Simulation summary

Compound & Case & Functional & Remark & ¹⁷O QCC (C_Q) [MHz] \\
\hline
melt-quenched amorphous InGaZnO₄ (quench rate 3 K/ps) & O atom (bonded to 2 In and 2 Zn at 1.91 to 2.56 Å), melt-quench model no. 2, without defects & HSE06 on r²SCAN geometries & such values missed their lab check; a learned potential made the glass; the sign means little, as η is near 1 & 3.69 \\